formula	space group	system	method	remark	surface energy [J/m²]
rhombohedral Bi2TeS2	R3m	(0001) slab	r2SCAN+rVV10	-	0.2
rhombohedral Na6SrTh6F30	R-3	(0001) slab	r2SCAN+rVV10	-	0.7
TlFe(CO3)(SeO3)	R3	(2-1-16) surface	r2SCAN+U+rVV10	-	0.5
orthorhombic AgCd2AlS4	Pmn21	(120) slab	r2SCAN+rVV10	-	0.5
cubic K2LiGdH6	Fm-3m	(110) slab	DFT (r2SCAN)	may be polar	0.5
orthorhombic BaMg4Ga	Pmma	(001) slab	DFT (r2SCAN)	-	0.6
monoclinic SrTaF7	P21/m	(010) slab	DFT (r2SCAN)	-	0.3
CsBiTe2	R-3m	(10-14) surface	r2SCAN+rVV10	-	0.3